Calculated properties

- SmAgPb [P6<sub>3</sub>mc]: GGA-PBEsol (remark: doubtful) density of states within about 0.2 eV of the Fermi energy 3.396 states/eV per atom
- Au3Cu [R-3m], (11-20) surface, 7.1 Å film: GGA-PBEsol density of states within about 0.2 eV of the Fermi energy 0.291 states/eV per atom
- CaCu2As2 [P4/nmm]: r²SCAN-L density of states within about 0.2 eV of the Fermi energy 0.293 states/eV per atom
- Y<sub>5</sub>CS<sub>5</sub> [C2/m], (100)-oriented surface, 5.7 Å film: r²SCAN density of states within about 0.2 eV of the Fermi energy 0.289 states/eV per atom
- Cs<sub>2</sub>TaF<sub>2</sub>Br<sub>4</sub> [C2/m], (110)-oriented surface, 6.1 Å film: BEEF-vdW density of states within about 0.2 eV of the Fermi energy 0.586 states/eV per atom
- Rb<sub>3</sub>As<sub>2</sub> [C2/c]: N12 density of states within about 0.2 eV of the Fermi energy 1.067 states/eV per atom
- YSc<sub>2</sub>PtGa<sub>3</sub>Ge<sub>2</sub> [Amm2]: HSE density of states within about 0.2 eV of the Fermi energy 0.363 states/eV per atom
- Sr3Mg2Al4 [C2/m], (110) surface, 8.8 Å film: HSE density of states within about 0.2 eV of the Fermi energy 0.444 states/eV per atom
- Fe<sub>2</sub>Ir<sub>5</sub>Ni<sub>2</sub> [C2/m], (110)-oriented surface, 10.6 Å film: LDA (remark: not the ground state) density of states within about 0.2 eV of the Fermi energy 1.503 states/eV per atom, spin polarization ratio near the Fermi energy -0.16 %, highest spin moment of any atom 2.680 Bohr magnetons
- Mg<sub>5</sub>Rh<sub>6</sub>Cu [Immm], (001)-oriented surface, 13.0 Å film: r²SCAN+SOC density of states within about 0.2 eV of the Fermi energy 0.987 states/eV per atom
- La<sub>2</sub>PdCuO<sub>6</sub>, (11-20)-cut slab, about 8 Å thick, with Se for the outermost O: GGA-PBEsol density of states within about 0.2 eV of the Fermi energy 0.432 states/eV per atom
- Sc<sub>3</sub>AsS<sub>2</sub> [P-3m1], (10-10)-oriented surface, 9.6 Å film: LDA density of states within about 0.2 eV of the Fermi energy 0.587 states/eV per atom